the gas-phase reaction e + SbHF₂ → SbHF + F⁺ + 2e was studied in CCSD(T)//ωB97X-D3(BJ) (remark: not checked against measurements), where its E_th (thermochemical, 0 K) equals 22.03 eV.
Within PBE0-D3(BJ)//ωB97X-D3(BJ), the gas-phase dissociative electron attachment e⁻ + SnH(OMe) → Sn(OMe)⁻ + H (remark: not checked against measurements) is found to have an E_th (thermochemical, 0 K) of 1.58 eV.
Within ωB97M-V//ωB97X-D3(BJ), the dissociative attachment process e + SiH₂(NSi₂H₆) → H + SiH(NSi₂H₆)⁻ in the gas phase (remark: not checked against measurements) is found to have an E_th (thermochemical, 0 K) of 1.48 eV.
Within PBE0-D3(BJ)//ωB97X-D3(BJ), the dissociative attachment process e + PHBr → Br + PH⁻ in the gas phase (remark: not checked against measurements) is found to have an E_th (thermochemical, 0 K) of 1.86 eV.